Task: estimate the DFT (LDA) result for Li₃Ag₃Sn₂ (Pmm2) (-1% biaxial strain in the (001) plane, indexed on the ordered cell).
Answer: D(E) averaged from about 0.4 eV below to about 0.4 eV above EF 0.268 states/eV per atom